Simulation summary

Q: What does DFT-r2SCAN give for orthorhombic Y3ScCu2 [Pmc21, #26]?
A: The electric field gradient V_zz at Sc is 1.41 ×10²¹ V/m², the asymmetry parameter of the electric field gradient at Sc is 0.19, the abs(C_Q) for Sc is 7.51 MHz and the Sc NQR frequency ν_NQR (highest line) is 1.60 MHz.

Q: What does DFT-r2SCAN give for hexagonal MoCoP [P-62m, #189]?
A: The mean Bader effective charge Q_B of Mo is 0.82 e, the mean Bader effective charge Q_B of Co is -0.01 e and the mean Bader effective charge Q_B of P is -0.81 e.